r2SCAN+rVV10//rev-vdW-DF2 predicts that iodine loss from adsorbed SiHI (SiHI* → SiH* + I*) on the Mo/Si-terminated (110) slab of tetragonal MoSi₂ (remark: not checked against measurements) has a reaction energy for separately adsorbed reactants and products of -0.62 eV. RPBE//rev-vdW-DF2 gives SiN* dissociation to N* and Si* on the Al-terminated Al₃Ti(110) surface (remark: not checked against measurements) a reaction energy for separately adsorbed reactants and products of -0.03 eV. RPBE//r2SCAN+rVV10 gives the etch step (*N)3Si(OH) + H2O(g) → (*N)2Si(OH)2 + *NH (H2O breaking the Si-N back bond, with a neighbouring group of the surface as the proton's relay) on Si₃N₄ (amorphous, surface NH₂: 4.3 nm⁻², surface NH: 4.3 nm⁻²) (Si site with initial bond lengths Si-O 1.65 Å and Si-N 1.74, 1.75, 1.77 Å, breaking the 1.75 Å bond, 1.16 nm² cell) (remark: not checked against measurements; its edge-sharing tetrahedra may be unusually reactive; one patch of a glass that a learned potential made; one site of one small amorphous model; the surface is metastable, as it has a lower form) an energy of reaction (infinitely separated reactants to product) of 0.02 eV. RPBE//rev-vdW-DF2 gives decomposition of adsorbed Ti(NH₃)I₃ to adsorbed TiI₃ and adsorbed NH₃ on N/Ti-terminated TiN(100) (remark: this method puts whole depositions too far uphill) a reaction energy for separately adsorbed reactants and products of 0.10 eV. rev-vdW-DF2 predicts that MoO(NH₃)Cl₄* → MoO(NH₂)Cl₄* + H* on the Mo/N-terminated β-Mo₂N(001) surface (remark: this method puts whole depositions too far uphill) has a reaction energy for separately adsorbed reactants and products of 0.03 eV. optB88-vdW//rev-vdW-DF2 gives the reaction Al(CH2CHCH2)Cl2* → AlCl2* + CH2CHCH2* on Al/Ni-terminated NiAl(110) (remark: this method puts whole depositions too far uphill) a reaction energy for separately adsorbed reactants and products of 0.26 eV. r2SCAN+rVV10//rev-vdW-DF2 gives the reaction Al(CH₃)₃I* + TaI₄* → Al(CH₃)₂I* + Ta(CH₃)I₄* on the Al-terminated Al₃Ta(110) surface (remark: this method puts whole depositions too far uphill) a reaction energy for separately adsorbed reactants and products of 0.12 eV. rev-vdW-DF2 predicts that the reaction HN(CH3)2* → CH3NHCH2* + H* on Rh(111) (remark: not checked against measurements) has a reaction energy for separately adsorbed reactants and products of -0.16 eV. rev-vdW-DF2 gives cyclo[CH(SiI)CHCHCHCH]* → cyclo[CH(Si)CHCHCHCH]* + I* on CsCl-type RuSi(110) with mixed Ru/Si termination (remark: not checked against measurements) a reaction energy for separately adsorbed reactants and products of 0.04 eV. r2SCAN+rVV10//rev-vdW-DF2 predicts that the surface reaction SiIOCH(CH₂N(CH₃)₂)(CH₃)(ads) → dmap(ads) + SiI(ads) on NiSi₂(111) (Si termination) (dmap: 1-dimethylamino-2-propoxide) (remark: not checked against measurements) has a reaction energy for separately adsorbed reactants and products of -0.40 eV. optB88-vdW//rev-vdW-DF2 predicts that the reaction Al(iPr-amd)(CH3)2* → Al(iPr-amd)(CH3)* + CH3* on Al-terminated θ-CuAl2(001) (iPr-amd: N,N'-diisopropylacetamidinate) (remark: this method puts whole depositions too far uphill) has a reaction energy for separately adsorbed reactants and products of -0.25 eV. RPBE//rev-vdW-DF2 gives the dissociation of SiIN(C(CH₃)(NCH₃))(CH₃)* into SiN(C(CH₃)(NCH₃))(CH₃)* and I* on Co/Si-terminated CoSi(100) (remark: not checked against measurements; an adsorbate has partly split; close to its periodic image, so may depend on the cell's size) a reaction energy for separately adsorbed reactants and products of 0.37 eV. rev-vdW-DF2 on r2SCAN+rVV10 geometries predicts that the reaction P-O + H2O → P-OH + H-O of one molecule with one P-O bond in borophosphosilicate glass with three B and two P to 14 Si (modelled as Si28B6P4O75) (at one 1.56 Å bond picked as typical, with the attacked P bonded to 4 O, and the leaving O to 1 P and 1 Si at an angle of 147° to the bond) (remark: the same calculation in r2SCAN+rVV10 missed its lab check on reaction energies; the glass is a bond-switching model) has an E(product) − E(empty glass) − E(free molecule) of -0.42 eV. HSE06-D3(BJ)//r2SCAN+rVV10 gives the reaction O-H* + MoF6 → O-MoF5* + HF at a full inhibitor layer of acetic acid (bound by AcOH + OH* → C2H3O2* + H2O; 5.4 per nm²) on amorphous Al2O3 with 7.2 OH per nm² (1.11 nm² cell) (remark: not checked against measurements; one patch of a glass that a learned potential made; the reference layer relaxed to a lower form; the slab has a lower form) a ΔE_r for non-interacting reactants going to non-interacting products of 2.35 eV. rev-vdW-DF2 gives the reaction Mo((CH3)3CN)2Cl2* + Si(CH3)3* → Mo((CH3)3CN)2Cl* + SiCl(CH3)3* on Mo(110) (remark: this method puts whole depositions too far uphill) a reaction energy for separately adsorbed reactants and products of 1.47 eV. RPBE//r2SCAN+rVV10 gives the reaction OH* + H2 → H* + H2O on disordered RuO₂/Ru(0001) with 3.8 OH nm⁻², a stand-in for ruthenium's native oxide (in-plane cell area 1.57 nm²) (remark: not checked against measurements; its electronic state is in doubt; one patch of a glass that a learned potential made) a reaction energy to the adsorbed products, relative to the separated reactants of -0.38 eV, a ΔE_r for non-interacting reactants going to non-interacting products of 0.23 eV and a product desorption energy of 0.61 eV.